Computed values

formula & case & theory & metastable charge-state transition level (0/1-) referenced to the VBM [eV] & metastable charge-state transition level (0/1-) under the CBM [eV] & metastable charge-state transition level (1-/2-) referenced to the VBM [eV] & metastable charge-state transition level (1-/2-) under the CBM [eV] \\
\hline
ferroelectric orthorhombic HfO₂ & substitutional F impurity at the O site neighboring a substitutional Y impurity at the Hf site & HSE06 & 5.77 & 0.32 & 5.50 & 0.59 \\